## Si$_{0.5}$Ge$_{0.5}$(001)/SiO$_2$ interface with Si$_{0.5}$Ge$_{0.5}$ pseudomorphically strained to Si, Si dangling bond (backed by two Si and one Ge, a model of the Pb1 centre) near the interface, 1.0 Å into the Si0.5Ge0.5 from interface 1, total charge 0, reaction: Si• + HF → Si-F + H
LC-ωPBE results
remark: one path at one site in one model; a route with other bond changes is lower; the released atom ends up bonded, not free; not checked against measurements
saddle-point energy relative to the neutral dangling bond and HF at infinite separation: 1.88 eV